| compound | space group | system | method | remark | result |
|---|---|---|---|---|---|
| Zr(NMe2)4 adsorbed on fluorinated bixbyite In2O3(111), with 3.4 bridging F per nm² | - | adsorbed as the whole molecule, 0.56 per square nanometre | ωB97M-V//r2SCAN+rVV10 | not checked against measurements; a bond of the surface opens | adsorbate binding energy E$_{b}$ (more negative = stronger binding) -3.30 eV |
| alpha-Al2O3 | R-3c | Ir on Al's site, charge -1, spin 1/2, about C1 symmetry, nucleus: O with 4 Al at 1.80 to 2.02 Å, 4.3 Å from the atom with the most spin | DD-PBE0 on HSE06 geometries | - | isotropic ¹⁷O HFCC -5.24 MHz; A$_{dip}$(¹⁷O) (A∥ = A$_{iso}$ + 2A_dip) -0.67 MHz; Voronoi spin population of the atom 0.004 electrons |
| columnar-ordered Y-substituted wurtzite AlN (Y on 16.7% of cation sites, filled columns parallel to the c axis) | - | Al$_{40}$Y$_{8}$N$_{48}$ supercell, zero stress | HSE06 on r2SCAN+rVV10 geometries | this method missed its lab check | calculated energy gap (counting any defect levels) 4.53 eV |
| OH-terminated α-cristobalite SiO$_{2}$(101) with 4.9 single Si-OH groups per nm² | - | band of the O-H stretch of weakly hydrogen-bonded OH bonded to Si (the higher in wavenumber of 2 such; one mode per cell) at the reacting site after the step O-MoOCl3* + NH3 → O-MoOCl2(NH2)* + HCl (earlier: MoOCl4 binds at O-H and loses Cl as HCl), lateral cell size 1.6 nm² | r2SCAN+rVV10 | the product may have lower forms | mean bond distance of the stretching bonds 0.964 Å; Cartesian IFC between the bonded atoms in the bond direction 49.1 eV/Å²; d(H···O) 2.60 Å |
| amorphous indium gallium oxide with an atomic In:Ga ratio of 2:1 | - | O atom (bonded to 2 In and 1 Ga; 2.86 Å from the defect) at interstitial H (charge -1; as a hydroxyl; nearest metals In at 2.5 Å, Ga at 2.6 Å, In at 2.6 Å, In at 2.7 Å and In at 3.3 Å) | HSE06 on r2SCAN geometries | such values missed their lab check; a learned potential made the glass; metals trap two of the electrons, and in HSE06 such forms are almost never as stable as charge +1 | ¹⁷O quadrupolar coupling constant C_Q 4.61 MHz |
| amorphous gallium zinc oxide with an atomic Ga:Zn ratio of 1:1 | - | Zn atom (neighbours O at 1.91, 2.00 and 2.05 Å; H at 1.62 Å; nearest metal Zn at 2.82 Å; 1.62 Å from the defect) at an O vacancy holding two H (charge 0; as two H on metals; the missing O was bonded to 2 Ga and 1 Zn; nearest metals Ga at 1.7 Å, Ga at 2.0 Å, Zn at 2.4 Å, Zn at 3.0 Å and Zn at 3.3 Å) | r2SCAN ΔSCF | not checked against measurements; a learned potential made the glass | Zn 2p core-level shift (CLS) from the mean Zn binding energy in the pristine film 0.16 eV |
| Nb/Pt(111) (single adatom, B step, triangular microfacet) | - | - | transition-state theory on r2SCAN+rVV10 with PBEsol's prefactor | this method missed its lab check on barriers; the adatom is metastable, as it's lower once it enters or rearranges the surface; the slab's magnetism may be an artefact | hopping rate per path for step descent at 25 °C 0.00087 s⁻¹; hopping rate per path for step descent at 100 °C 1.2 s⁻¹; hopping rate per path for step descent at 250 °C 4500 s⁻¹; hopping rate per path for step descent at 400 °C 430000 s⁻¹ |
| m-HfO$_{2}$ | - | point defect Ni$_{i}$, ground-state configuration in each charge state | DFT-r2SCAN | not checked against measurements | trap level E$_{t}$ − E$_{v}$ (+/0) 3.33 eV; rate of change with pressure of E$_{T}$ − E$_{V}$ for the (+1/0) level -7 meV/GPa; shift per unit pressure of the (+1/0) trap depth measured from the conduction band edge, E$_{C}$ − E$_{T}$ 12 meV/GPa |
| GeO$_{2}$/Ge(001) interface with a nearby oxygen vacancy | - | 1.9 Å into the amorphous GeO2 from interface 1, total charge +1, reaction: Ge-H-Ge → Ge-Ge + H on a nearby anion | r2SCAN + transition-state theory with a kT/h prefactor | one path at one site in one model; not checked against measurements | common logarithm of the forward rate coefficient in s⁻¹, with zero-point correction, at 125 °C -6.2; common logarithm of the forward rate coefficient in s⁻¹, with zero-point correction, at 400 °C 1.8 |
| amorphous gallium zinc oxide with an atomic Ga:Zn ratio of 1:5 | - | Ga atom (bonded to 4 O; 3.62 Å from the defect) at an O vacancy (charge +2; the missing O was bonded to 2 Ga and 1 Zn; nearest metals Ga at 1.9 Å, Zn at 2.2 Å, Zn at 3.3 Å, Zn at 3.5 Å and Zn at 3.5 Å) | DFT-r2SCAN | not checked against measurements; a learned potential made the glass; includes a lasting rearrangement of the glass; without the cell's charged background, about 0.2 eV higher per unit of positive charge; with the core hole its sign may differ | initial-state Ga 1s core-level shift (CLS) from the mean Ga binding energy in the defect-free film -0.10 eV; initial-state Ga 1s core-level binding energy shift relative to the same atom in the defect-free structure -0.10 eV |
| the aqueous cleavage of the Ge-N bond of GeF3-NHGe(OH)3 (a cluster model of the oxidised surface of a nitride of Ge) by H2O2 (keeping its O-O bond) | - | 3 further explicit waters, etchant at 1 mol/L, associative path | PBE0-D3(BJ)/SMD//B3LYP-D4 | this method missed its lab check; in ωB97M-V/SMD it lies below a neighboring minimum, so is no barrier from that side | relative Gibbs energy of TS2 (hydrogen transfer, 25 °C, separated reactants as zero) -5.8 kJ/mol; Gibbs energy of the hydrogen-transfer transition state TS5 referenced to infinitely separated reactants at 25 °C -43.2 kJ/mol |
| AlN(0001) with 75% OH and 25% H$_{2}$O on the top-layer Al sites | - | Al atom (bonded to 3 Cl, and to 3 O of the surface) of intact adsorbed AlCl3, surface coverage 1.00 nm⁻² | r2SCAN ΔSCF on r2SCAN+rVV10 geometries | its lab check passed, but had no case like this; the slab has an unscreened polarization field; the surface is metastable, as it has a lower form; the slab's own field lowers the top's lines by roughly 0.55 eV against the substrate's; a bond of the surface opens | Al 2p3/2 relative binding energy (substrate line set to zero) 0.81 eV; Al 2p3/2 core-level shift excluding final-state screening, relative to the same line of the substrate 0.34 eV |